| Crystal | Space group | Functional | Width of hyperbolic range [eV] | Mean interband ε2 from 800 to 2500 nm |
|---|---|---|---|---|
| La3Pd4Al7 | C2/m | r²SCAN | 0.00 | 47 |
| Mg<sub>4</sub>NbPt<sub>5</sub> | #123 | r²SCAN | 0.00 | 43 |